Simulation summary

| formula | symmetry | case | theory | remark | E_form [eV] |
|---|---|---|---|---|---|
| Pb6S5Se | P-3m1 | neutral Se-on-S antisite (site 2 of 3), 36-atom cell, from the pure elements | GGA-PBEsol | - | 0.07 |
| ordered Sc0.5Al0.5N | R-3m, rhombohedral | neutral vacant aluminum site, 28-atom cell, chemical potentials of the pure elements | MACE-MPA-0 (machine-learned potential) | - | 6.10 |
| ordered W0.5Mo0.5N | P6_3/mmc, hexagonal | neutral vacant nitrogen site, 32-atom cell, chemical potentials of the pure elements | GGA-PBEsol | - | 1.38 |
| InAl6P7 | Cm | neutral Al vacancy (site 3 of 6), 42-atom cell, from the pure elements | GGA-PBE | doubtful: it includes the strain energy of another functional's geometry | 5.01 |
| In2GaAs2Sb | P3m1, trigonal | neutral arsenic antisite on the antimony site, 24-atom cell, chemical potentials of the pure elements | RPBE | - | -0.39 |
| CrF3 | R-3c | neutral F vacancy, 32-atom cell, Cr-rich | SCAN | doubtful: it includes the strain energy of another functional's geometry | 1.09 |
| La4BiSb3 | Pm-3m, cubic | neutral vacant lanthanum site (next to 2 Bi and 4 Sb), 32-atom cell, chemical potentials of the pure elements | PET-MAD-S 1.6 (machine-learned potential) | - | 5.13 |
| WSSe | P-6m2, hexagonal | neutral vacant tungsten site (next to 6 Se), 24-atom cell, chemical potentials of the pure elements | DFT-LDA | doubtful: it includes the strain energy of another functional's geometry | 4.96 |